First-principles data

TlAg7Au8F32 (space group I422) / PBE0 / total magnetic moment per atom: 0.0 Bohr magnetons per atom
Ir₃Si₂ (space group Pnma, #62), (201)-oriented surface / DFT (r2SCAN) / surface formation energy: 1.7 J m-2
La₅Al₂ (space group Ibam, #72), (130)-oriented surface / DFT (r2SCAN) / surface formation energy: 0.8 J m-2
Na3GdI6 (space group C2) / r²SCAN+U, at the ground state's structure / estimated energy separation from the Ce³⁺ 5d state to the conduction band minimum: 0.66 eV
InZr₃N₂ (space group P6₃/mmc, #194) / DFT (r2SCAN) / G-modulus: 103 GPa / elastic modulus: 257 GPa
Cu₃Be (space group P4/mmm, #123) / DFT (r2SCAN) / theoretical density: 7.92 g/cm³ / formation energy ΔEcp relative to the most competing phases: 11 meV/atom / crystal binding energy relative to isolated atoms: 3.91 eV/atom / density of states at the Fermi energy: 0.27 per eV per atom
Zr10Ga3Bi3 (space group P-62m) / DFT (r2SCAN) / B0: 111 GPa
Tc3Fe13 (space group Amm2), (101) surface / DFT (r2SCAN) / surface formation energy: 2.7 J m-2
NdBiO₂Cl₂ (space group P4/nmm, #129) / r²SCAN+rVV10 / B0: 73 GPa
Sc₅Ru (space group C2/m, #12) / r²SCAN+rVV10 / G-modulus: 39 GPa / elastic modulus: 99 GPa
Hf₆CN₅ (space group C2/m, #12), dilute solid solution of polonium / DFT (r2SCAN) / solution energy of Po on the Hf site: 7.39 eV / E_sol(Po_Hf) at the solubility limit: 7.39 eV / change in supercell volume on replacing one hafnium atom with polonium: 8.0 Å^3
KUBr₆ (space group R-3, #148) / hybrid DFT (HSE06) / calculated min. direct gap: 2.85 eV / calculated Eg^SOC: 2.63 eV
LiBS2 (space group I-42d) / DFT (r2SCAN) / atomic volume: 15 Å³/atom
Sn₃SiO₅ (space group Cc, #9), (010)-oriented surface / DFT (r2SCAN) / surface formation energy: 0.7 J m-2
AlVO3 (space group R-3) / r²SCAN+U (remark: the magnetic order is undecided) / total magnetic moment per atom: 0.0 Bohr magnetons per atom
Ti₃NiZn₂ (space group P-3m1, #164), (01-14)-oriented surface / r²SCAN+rVV10 / work function: 3.9 eV
CaMnGe2O6 (space group C2/c) / r²SCAN+U / G-modulus: 47 GPa / elastic modulus: 122 GPa
Y2Pt3Cu (space group R-3m) / DFT (r2SCAN) / G-modulus: 70 GPa / elastic modulus: 183 GPa
TbFe₆Sn₆ (space group Cmcm, #63) / DFT (r2SCAN) (remark: 4f moments left out; the magnetic order is undecided) / maximum atomic magnetic moment μ_max: 2.73 μB / saturation magnetic polarisation Js: 0.00 T / magnitude of the spin polarization at the Fermi level: 0.00 % / ferromagnetic stabilization energy relative to the lowest competing magnetic order: -2 meV per magnetic atom
AlAs (aluminum arsenide) / DD-RSH-CAM / calculated band gap energy Eg from DD-RSH-CAM: 2.25 eV [measured: band gap 2.2 eV (298 K)]
Rb₂AgErCl₆ (space group Fm-3m, #225), (331)-oriented surface / r²SCAN+rVV10 (remark: perhaps lowered by a distortion) / surface formation energy: 0.3 J m-2
MnFe₆Co₅ (space group Cmmm, #65), C interstitial (Cᵢ) / DFT (r2SCAN) / C binding energy (one added atom): -1.10 eV / effective volume of one added carbon atom: 5.4 Å^3 / change in total magnetic moment of the cell on adding one C atom: -1.66 μB
MgV₂O₅ (space group Cmcm, #63), (110)-oriented surface / DFT (r2SCAN) / surface formation energy: 1.0 J m-2
Ti₁₁O₁₄ (space group C2/m, #12) / DFT (r2SCAN) / theoretical density: 4.98 g/cm³ / formation energy ΔEcp relative to the most competing phases: 62 meV/atom / crystal binding energy relative to isolated atoms: 6.61 eV/atom / density of states at the Fermi energy: 0.34 per eV per atom